First-principles data

With ωB97M-V/SMD//B3LYP-D4, we obtain for the second transition state in the aqueous cleavage of the Si-Si bond of SiH2-Si on an edge of a ten-atom cage cut from silicon and capped with H, as on a (100) face (a cluster model of silicon) by water (helped by H3PO4) (3 further explicit waters, etchant at 1 mol/L, direct path with no adduct; at this point: 2 H transfers) an intrinsic atomic orbital charge on the central Si of 0.86 e and an intrinsic atomic orbital charge on the leaving Si of -0.23 e. Calculations on InN in the P63mc structure containing 4.5×10²⁰ sulfur impurities per cubic centimeter on 1.39% of the nitrogen lattice positions (neutral dopants in a periodic supercell, undoped r2SCAN lattice parameters, without SOC) with LAK on r2SCAN geometries (remark: the same calculation in HSE06 missed its lab check) yield a calculated change in the band gap (undoped host with as many electrons in jellium) of -0.009 eV, a rise of the absorption edge (undoped host with as many electrons in jellium) of 1.274 eV, an optical effective mass (undoped host with as many electrons in jellium) of 0.325 m_e and a unscreened plasma energy (undoped host with as many electrons in jellium) of 1.37 eV.